Calculated properties

tetragonal SiC in I-4m2 ((001) biaxial strain, ε∥ = +1%) was studied in vdW-DF-cx, where its calculated maximum bandgap in the neighbourhood of the Fermi energy equals 1.153 eV and its calculated electronic gap between occupied and empty levels equals 1.153 eV. When unstrained SiC (3C) is measured, the band gap is 2.3 eV (indirect; same value listed for 0 K and room temperature).
Within DFT-r2SCAN, orthorhombic ordered Sc0.6In0.4N(010) surface in Immm (6.8 Å thin film) is found to have a calculated Eg of 1.63 eV.
Within DFT-PBEsol, the (11-20) surface of trigonal MgBe2As2 (magnesium beryllium arsenide) in P-3m1 (3.8 Å thin film) is found to have a calculated Eg of 1.76 eV.
Within WC, orthorhombic Ti3CN2(001) surface in Immm (13.6 Å thin film) is found to have an electronic DOS in a window of about ±0.2 eV centered on the Fermi energy of 0.391 states/eV per atom.
Within DFT-PBEsol, magnesium replacing sodium (site 1 of 3) in orthorhombic Na4TiP2O9 in Cmme (1-in-8 replacement) is found to have an a-axis lattice constant of 7.039 Å, a b-axis length of 15.53 Å, a c-axis lattice parameter of 7.461 Å, an average distance from the dopant site to its 4 nearest neighbors of 2.106 Å and a change in average atomic volume of -1.965 %.
A 2D sheet of rhombohedral BiSbS3 in R3m (3-layer slab) was studied in PBE+D3(BJ), where its energy of cleavage equals 0.36 J m⁻².
The (100) surface of tetragonal InGaTe5 (indium gallium telluride) in I-4 (11.9 Å thin film) was studied in DFT-PBE, where its IP equals 4.81 eV.
Within DFT-PBEsol, tetragonal ordered Cs0.25K0.75Cl0.5I0.5 in I4/mmm (remark: doubtful: the cell and its end members may not have kept one structure) is found to have a formation energy referenced to the P4/mmm phases of K2ClI and Cs2ClI of 3.099 meV/atom.
hexagonal ordered Ge0.75Si0.25(10-10) surface in P63mc (H-terminated 13.7 Å slab) was studied in DFT (LDA) (remark: doubtful: it includes the strain energy of another functional's geometry), where its E_surf with the bulk solid and H2 molecules as reference states equals 0.158 J m⁻².
tetragonal Cs5Ca2As3 (cesium calcium arsenide) in I4/mmm was studied in DFT-PBE, where its ΔEf equals -0.53 eV/atom.
Within HSE06@PBE, the (11-20) surface of SnSi3 in R3m (6.1 Å film, hydrogen-capped) is found to have a calculated Eg of 2.07 eV.
Within vdW-DF-C09, silver replacing lead (next to 4 Se and 2 Te) in orthorhombic ordered PbSe0.2Te0.8 in Fmmm (1-in-15 replacement) (remark: doubtful: it includes the strain energy of another functional's geometry) is found to have an energy of substitution of 2.09 eV.
Within HSE06@PBE, orthorhombic K2Au2GeSe4(001) surface in Fddd (11.8 Å thin film) is found to have an IP of 5.55 eV.
A (111) thin film of Cd (about 13 Å thick, with germanium in place of the outermost cadmium) was studied in DFT-PBEsol, where its electron work function equals 4.26 eV.
orthorhombic CsRbPdBr5Cl in Imm2 was studied in DFT-r2SCAN, where its formation energy referenced to the F-43m phases of CsRbPdCl6 and CsRbPdBr6 equals 2.184 meV/atom.
Within DFT-PBEsol, the (100) surface of orthorhombic V3RuCo2Si3 (vanadium ruthenium cobalt silicide) in Imm2 (3.9 Å thin film) is found to have an electron work function of 4.46 eV.
Within r2SCAN+D3(BJ), a 2D sheet of 1T-SnSSe (1 monolayer) (remark: doubtful) is found to have an electron affinity (EA) of 5.09 eV.
The (001) surface of orthorhombic HfTiSi (hafnium titanium silicide) in Cmcm (6.4 Å thin film) was studied in DFT-PBEsol, where its electronic DOS in a window of about ±0.2 eV centered on the Fermi energy equals 1.329 states/eV per atom.
Within revPBE, the (11-20) surface of Cd3S2Se in P3m1 (8.5 Å film) is found to have a calculated minimum direct band gap of 1.691 eV.
trigonal PtNi2 intermetallic in P-3m1 was studied in DFT (LDA), where its electronic DOS in a window of about ±0.4 eV centered on the Fermi energy equals 1.495 states/eV per atom, its spin polarization around the Fermi energy equals -58.87 % and its max. atomic spin moment ms equals 0.739 μ_B.
Within DFT-PBEsol, the (100) surface of orthorhombic TiMoCu2 intermetallic in Pmn21 (6.6 Å thin film) (remark: doubtful: it includes the strain energy of another functional's geometry) is found to have a surface energy γ of 2.22 J m⁻².
Within DFT (LDA), orthorhombic RhCo2 intermetallic in Immm is found to have a net spin moment of 1.40 μ_B/atom.
monoclinic In2GeSiO7 in Cm was studied in LAK (remark: doubtful: it includes the strain energy of another functional's geometry), where its ΔEf equals -2.28 eV/atom.
The (0001) surface of trigonal RuCo2 intermetallic in P-3m1 (12.2 Å thin film) was studied in DFT-PBEsol (remark: not the ground state), where its surface energy γ equals 2.72 J m⁻².
Within PET-OMat-S+D3(BJ) (machine-learned potential), monoclinic Sc2BiSbSe4Te2 in Cm is found to have a GH of 24.07 GPa, an E_Hill of 61.04 GPa and a polycrystalline Poisson's ratio ν (Hill average) of 0.268.
PtSSe in P3m1 was studied in DFT-HSE06, where its calculated maximum bandgap in the neighbourhood of the Fermi energy equals 0.485 eV and its calculated electronic gap between occupied and empty levels equals 0.485 eV.
tetragonal ordered InSb0.5As0.25P0.25 in P-42m was studied in PET-OMat-S+D3(BJ) (machine-learned potential), where its K0 equals 49 GPa.
A neutral Ni interstitial in millerite (NiS) in R3m (30-atom cell, Ni-rich) was studied in DFT-PBE (remark: doubtful: it includes the strain energy of another functional's geometry), where its E_form equals 1.10 eV.
Within DFT-PBE, hexagonal Mo3RuSi4 (molybdenum ruthenium silicide) in P-6m2 is found to have an electronic DOS in a window of about ±0.4 eV centered on the Fermi energy of 0.377 states/eV per atom.
A neutral tungsten-on-selenium antisite defect (site 2 of 3) in trigonal ordered W0.5Mo0.5S0.5Se1.5 in P3m1 (supercell of 24 atoms) was studied in DFT-HSE06, where its calculated electronic gap between occupied and empty levels equals 0.322 eV, its net spin magnetic moment per cell equals 2 μ_B and its max. atomic spin moment ms equals 1.455 μ_B.
β-AuSe in C2/m was studied in r2SCAN+D3(BJ)-ATM (remark: doubtful: it relaxed to a cell whose proportions differ from the given one's by over 8%), where its electronic DOS in a window of about ±0.4 eV centered on the Fermi energy equals 0.066 states/eV per atom.
Within PW91, the (010) surface of orthorhombic LiTaO3 (lithium tantalum oxide) in Cmcm (3.8 Å thin film) (remark: doubtful: it includes the strain energy of another functional's geometry) is found to have a surface energy γ of 3.10 J m⁻².